Simulation summary

1. Si: the Si(001) surface with 1 B, 1 Cl and 4 H added, structure 21b920: r2SCAN meta-GGA energy relative to the starting structure -0.20 eV